Simulation summary

| formula | symmetry | system | functional | remark | result |
|---|---|---|---|---|---|
| cubic Cr15 Ge1 | Pm-3m, cubic | - | PBEsol+DMFT | - | largest paramagnetic-state d-shell local moment at long times 0.172 Bohr magnetons; instantaneous d-shell moment (maximum over sites) 1.955 Bohr magnetons |
| tetragonal Mg2 S4 Se1 Zn3(100) slab | I-4m2, tetragonal | 3.9-Å-thick slab | r²SCAN+D3(BJ) | doubtful: it includes the strain energy of another functional's geometry | specific surface energy 0.58 J/m² |
| monoclinic Al1 Fe6 Ga2 | C2/m, monoclinic | neutral Al-on-Fe antisite (next to 1 Al, 9 Fe and 4 Ga), 27-atom host supercell | r2SCAN meta-GGA | - | DOS near EF (about ±0.4 eV) 0.410 states/eV per atom; spin polarisation of the electronic states near the Fermi level -35.94 %; total spin magnetic moment of the cell 42 Bohr magnetons; largest local spin magnetic moment μ_spin 2.737 Bohr magnetons |
| hexagonal Al1 H1 P1 Rb1(11-20) slab | P6₃mc, hexagonal | 5.9-Å-thick slab | HSE03 | - | calculated band gap Eg 1.60 eV |
| orthorhombic Ge1 Ti1 V1(001) slab | Pnma, orthorhombic | 16.0-Å-thick slab | PET-MAD-S 1.6 (machine-learned potential) | - | specific surface energy 2.51 J/m² |
| tetragonal Sc4 Zn1 Zr1(110) slab | P4/mmm, tetragonal | 6.8-Å-thick slab | r2SCAN meta-GGA | - | specific surface energy 1.33 J/m² |
| VIr3 | P63/mmc | (0001) surface, 8.6 Å film | HSE12s | doubtful: it includes the strain energy of another functional's geometry | specific surface energy 3.02 J/m² |
| rhombohedral In1 Se3 Y1 | R3c, rhombohedral | - | PET-MAD-S 1.6+D3(BJ) (machine-learned potential) | without LO-TO splitting | highest phonon wavenumber at q = 0 (without LO–TO splitting) 212 1/cm |
| Nb2W2S5Se3 | P1 | Te substituting for Se (site 3 of 3), 1 in 6 | rMS-RPBEl | doubtful: it includes the strain energy of another functional's geometry | ΔE_sub 0.59 eV |
| rhombohedral As1 Ba2 Ga1 Pt6 | R-3m, rhombohedral | neutral native Ba interstitial, pure-element reservoirs, 30-atom supercell | HSE06 hybrid DFT | doubtful: it includes the strain energy of another functional's geometry | energy of formation 1.60 eV |
| hexagonal Al6 Fe1 Si2(10-10) slab | P-62m, hexagonal | 17.3-Å-thick slab | PBEsol+DMFT | - | calculated band gap Eg 0.00 eV |
| 2H-CuAlO2 | P63/mmc | Te substituting for Cu, 1 in 8 | PET-OMat-S (machine-learned potential) | - | ΔE_sub 0.73 eV |
| tetragonal C1 Hf4 N3(110) slab | P4/mmm, tetragonal | 6.8-Å-thick slab | r²SCAN+D3(BJ)+SOC | doubtful | DOS near EF (about ±0.2 eV) 0.198 states/eV per atom |
| monoclinic Mg3 S1 Se1 Sn1 Te2 | Cm, monoclinic | - | HSE06 hybrid DFT | - | cell volume per atom 24.6 A^3/atom |
| tetragonal Ag1 Al3(110) slab | P4/nmm, tetragonal | 10.2-Å-thick slab | HSE06 hybrid DFT | doubtful: it includes the strain energy of another functional's geometry | specific surface energy 1.03 J/m² |
| L12 TiPd₃ | Pm-3m, cubic | Ru-on-Ti substitution, on 1 of 8 sublattice sites | MS-B86bl | doubtful: it includes the strain energy of another functional's geometry | ΔE_sub 3.65 eV |